1. AlFe3Ge2 in P6/mmm, spin polarisation off: r²SCAN density of electronic states g(E) within roughly 0.4 eV on either side of the Fermi level 1.530 states/eV per atom, energy relative to the ferromagnetically initialized state 634.0 meV per Fe atom
2. CuNiO2 in Pmmm, -0.5% uniaxial strain along [010]: HSE06 density of electronic states g(E) within roughly 0.4 eV on either side of the Fermi level 0.202 states/eV per atom
3. PtMn2Ti in P4/mmm, ferromagnetic alignment: MS-PBEl density of electronic states g(E) within roughly 0.4 eV on either side of the Fermi level 0.628 states/eV per atom, spin polarization P close to the Fermi level -69.04 %, highest spin moment of any atom 3.414 μ_B
4. SnZnY in P63/mmc: LDA density of electronic states g(E) within roughly 0.4 eV on either side of the Fermi level 0.209 states/eV per atom
5. Al8Ni2Rh4PtIr in Imm2, -4.5% uniaxial strain parallel to [001]: BEEF-vdW density of electronic states g(E) within roughly 0.4 eV on either side of the Fermi level 0.370 states/eV per atom
6. Pd5Re3 in P2/m, at the lattice parameters of Mn3Pd5: vdW-DF2 density of electronic states g(E) within roughly 0.4 eV on either side of the Fermi level 1.139 states/eV per atom
7. Zn4ScHf in P63mc: rev-vdW-DF2 density of electronic states g(E) within roughly 0.4 eV on either side of the Fermi level 0.894 states/eV per atom
8. TaNiSr2O6 in Fm-3m, spin polarisation off: LDA+U density of electronic states g(E) within roughly 0.4 eV on either side of the Fermi level 0.299 states/eV per atom